DFT results

Crystal  Symmetry  System  Theory  Remark  Result
IGZO  P2/m, monoclinic  vacancy on the O sublattice, ordered cation arrangement, at the O site with 3 In and 1 Zn nearest neighbours, mean distance 2.12 Å, net magnetization 0 μB in charge state +2 and 1 μB in charge state +1, metastable structure in charge state +2  DFT (r2SCAN)  one charge is never the lowest (negative U); such energies were too low in their lab check  vertical electron photoionization energy of the defect in charge state +1 1.11 eV; Eem^vert (h⁺ capture, initial q = +1) 0.68 eV
gaseous MnO2F  -  name: fluorodioxomanganese  binary-encounter-Bethe (BEB) theory on Hartree-Fock orbitals with an ωB97M-V threshold  not checked against measurements; its ionization threshold is unsure; Hartree-Fock's electronic state may differ from DFT's; a ground state's spin is unsure  total ionisation cross section σ_ion for 100 eV electrons 5.75 Å²; total ionisation cross section σ_ion for 200 eV electrons 5.43 Å²; total ionisation cross section σ_ion for 500 eV electrons 3.69 Å²; total ionisation cross section σ_ion for 1000 eV electrons 2.38 Å²
Ca-Pd-Cd compound Ca2Pd2Cd  Immm, orthorhombic  r2SCAN-optimized geometry with lattice parameters a < b < c  DFT (r2SCAN)  -  ballistic conductance per unit area across the (001) plane 0.401 ×10¹⁵ S/m²; ballistic conductance per unit area across the (100) plane 0.609 ×10¹⁵ S/m²; ballistic conductance per unit area across the (010) plane 0.508 ×10¹⁵ S/m²; ballistic conductance per unit area across the (110) plane 0.588 ×10¹⁵ S/m²; ballistic conductance per unit area across the (101) plane 0.606 ×10¹⁵ S/m²; ballistic conductance per unit area across the (011) plane 0.491 ×10¹⁵ S/m²
gaseous ZrF4(AsH3)  -  name: (arsine)tetrafluorozirconium  ωB97M-V//ωB97X-D3(BJ)  -  As 4p character of the orbital vacated on vertical ionization 60 %; F 2p character of the orbital vacated on vertical ionization 14 %; H 1s character of the orbital vacated on vertical ionization 11 %; As 4s character of the orbital vacated on vertical ionization 10 %; rms radius of the hole orbital for vertical ionization 1.8 angstrom